First-principles data

* CsEr2Cu3Se5 (Cmcm): DFT-r2SCAN mean Bader charge (Cs) 0.78 e, mean Bader charge (Er) 1.87 e, mean Bader charge (Cu) 0.36 e, mean Bader charge (Se) -1.12 e
* Nb4SiSb2 (I4/mcm): DFT-r2SCAN mean Bader charge (Nb) 0.74 e, mean Bader charge (Si) -1.09 e, mean Bader charge (Sb) -0.93 e
* Sr4PdIn3 (Pmm2): DFT-r2SCAN mean Bader charge (Sr) 1.31 e, mean Bader charge (Pd) -1.51 e, mean Bader charge (In) -1.24 e
* Co3Al4 (R-3m): DFT-r2SCAN mean Bader charge (Co) -2.44 e, mean Bader charge (Al) 1.83 e
* CaBe2N2 (I4/mcm): DFT-r2SCAN mean Bader charge (Ca) 1.49 e, mean Bader charge (Be) 1.69 e, mean Bader charge (N) -2.44 e
* AgMg2GeSe4 (I-42m): r²SCAN+rVV10 mean Bader charge (Ag) 0.31 e, mean Bader charge (Mg) 1.65 e, mean Bader charge (Ge) 0.84 e, mean Bader charge (Se) -1.11 e
* NaCe2Ag3S6 (C2/m): DFT-r2SCAN mean Bader charge (Na) 0.86 e, mean Bader charge (Ag) 0.48 e, mean Bader charge (Ce) 1.94 e, mean Bader charge (S) -1.03 e
* C16H20N6O8Zn (P-1): r²SCAN+rVV10 mean Bader charge (Zn) 1.38 e, mean Bader charge (C) 0.48 e, mean Bader charge (O) -1.26 e, mean Bader charge (N) -1.00 e, mean Bader charge (H) 0.35 e